DFT results

The band of the Si-O stretch of OH bonded to Si (mixed with the motion of the slab's own bonds; the higher in wavenumber of 2 such; one mode per cell) at the reacting site after the step O-H* + SiMe3(NMe2) → O-SiMe3* + HNMe2 on α-quartz SiO<sub>2</sub>(0001) slab with geminal silanols at 9.7 per nm² (1.4 nm² surface cell) was studied in r²SCAN+rVV10 (remark: not checked against measurements; the product may have lower forms), where its absolute IR intensity A per cell (E-field perpendicular to the surface) equals 0.1 km/mol.